Simulation summary

At the r2SCAN meta-GGA level, the (100) surface of Zr6Mn7 (space group C2/m) shows a surface energy per unit area of 1.78 J/m². According to r2SCAN+rVV10, the (100) surface of Sr2Sc2O5 (space group C2/m) (remark: about 1.4 eV less on a face of like energy) has an E_vac − E_CBM (semilocal DFT) of 0.98 eV and a semi-local DFT ionization potential (IP) of 4.97 eV. According to r2SCAN meta-GGA, Mn2Ru4GaGe(11-20) (space group R-3m) has a non-dissociative H2O adsorption energy with the r2SCAN functional of -0.56 eV. At the r2SCAN+U level, MgTiTeO6 (space group P4_2nm) shows a crystallographic density Dx of 5.05 g/cc and a formation energy with respect to competing phases of -20 meV atom⁻¹.